According to Boltzmann transport at a constant relaxation time (r2SCAN's bands fitted to HSE06's, with spin-orbit coupling), CsO2Sb in C2/c, monoclinic (temperature: 300, bands: hse06, doping: 19) has a Seebeck coefficient with 10¹⁹ holes per cm³ at 300 K from the bands alone of 521 μV/K, a conductivity mass with 10¹⁹ holes per cm³ at 300 K of 2.93 mₑ, a complexity factor with 10¹⁹ holes per cm³ at 300 K of 2.7, a peak power factor with holes at 300 K for 10 fs of 16.6 μW/(cm K²), a peak power factor with holes at 300 K for 10 fs along the best axis of 46.6 μW/(cm K²) and a ratio of the best axis's peak power factor with holes at 300 K to the worst axis's at that doping of 34.8.
According to Boltzmann transport at a constant relaxation time (r2SCAN's bands fitted to HSE06's, without spin-orbit coupling), sulvanite-type Cu3Se4Ta in P-43m, cubic (temperature: 300, bands: hse06, doping: 19) has a Seebeck coefficient with 10¹⁹ holes per cm³ at 300 K from the bands alone of 384 μV/K, a conductivity mass with 10¹⁹ holes per cm³ at 300 K of 0.78 mₑ, a complexity factor with 10¹⁹ holes per cm³ at 300 K of 4.1, a peak power factor with holes at 300 K for 10 fs of 16.3 μW/(cm K²), a peak power factor with holes at 300 K for 10 fs along the best axis of 16.3 μW/(cm K²) and a ratio of the best axis's peak power factor with holes at 300 K to the worst axis's at that doping of 1.0.